DFT results

Within transition-state theory on HSE06-D3(BJ)//r2SCAN+rVV10, the reaction [C2H5O]* + Hf(NEtMe)4 → NEtMe* + [C2H5O]Hf(NEtMe)3 (Hf(NEtMe)4 = tetrakis(ethylmethylamido)hafnium) at a full inhibitor layer of ethanol (bound by EtOH + OH* → C2H5O* + H2O; 5.9 per nm²) on amorphous HfO₂ with 6.7 OH/nm² (1.19 nm² surface unit cell, gas-phase pressure of 10 Pa) (remark: not checked against measurements; crowded by its periodic images; from a constrained structure, not a true saddle; one patch of a glass that a learned potential made; with estimated vibrations) is found to have an Arrhenius activation energy of the reaction from the adsorbed state at 250 °C of 3.10 eV and a log10 of the forward rate constant from the adsorbed state (s⁻¹) at 250 °C of -20.5.

The reaction [C4H9S]* + RuCpEt(CO)2 → [C4H9S]Ru(C5H5)Et(CO)* + CO (RuCpEt(CO)2 = dicarbonyl(cyclopentadienyl)(ethyl)ruthenium) at a full inhibitor layer of butanethiol (bound by BuSH → C4H9S* + ½ H2; 5.6 per nm²), less one molecule per cell, on bare TiN(100) (1.78 nm² cell, gas at 10 Pa) was studied in transition-state theory on r2SCAN+rVV10 (remark: not checked against measurements; a higher saddle may lie on the way; from a constrained structure, not a true saddle; its electronic state is in doubt; the reference layer relaxed to a lower form; with estimated vibrations), where its Arrhenius activation energy of the reaction from the adsorbed state at 250 °C equals 3.26 eV, its base-10 logarithm of the Arrhenius A factor for reaction from the adsorbed precursor state in s⁻¹ at 250 °C equals 12.0 and its log10 of the forward rate constant from the adsorbed state (s⁻¹) at 250 °C equals -19.4.

Within transition-state theory on ωB97M-V//r2SCAN+rVV10, the reaction O-H* + Ru(EtCp)2 → O-Ru(EtCp)* + EtCpH (Ru(EtCp)2 = bis(ethylcyclopentadienyl)ruthenium) at a full inhibitor layer of (dimethylamino)dimethyl(3,3,3-trifluoropropyl)silane (bound by SiMe2(C2H4CF3)(NMe2) + H* → SiC5H10F3* + C2H7N; 2.1 per nm²) on amorphous SiO2 with 4.1 OH per nm² (1.45 nm² cell, gas at 10 Pa) (remark: not checked against measurements; an unconfirmed saddle; one patch of a glass that a learned potential made; the slab has a lower form; with estimated vibrations) is found to have an Arrhenius activation energy of the reaction from the adsorbed state at 250 °C of 3.04 eV, a log10 of the forward rate constant from the adsorbed state (s⁻¹) at 250 °C of -18.2, a log10 of the rate constant of the reverse reaction in s⁻¹ at 250 °C of 5.5 and a log10 of the reactive uptake coefficient at 250 °C of -28.5.